A Ru-for-Pb substitution in tetragonal PbO (1 in 16) was studied in rVV10 (remark: doubtful: the cell isn't fully relaxed), where its net spin magnetisation per cell equals 2.148 μ_B and its largest local spin magnetic moment μ<sub>spin</sub> equals 1.425 μ_B.